Simulation summary

Compound, Space group, Method, Result
Y2NiAl8, #123, DFT (r2SCAN), nearest neighbours (Ni–Al) 2.48 Å; nearest neighbours (Al–Al) 2.61 Å; nearest neighbours (Y–Al) 2.97 Å
CeZrF7, P21, r2SCAN+U, energy above hull 28 meV/atom; density 3.92 g/cm³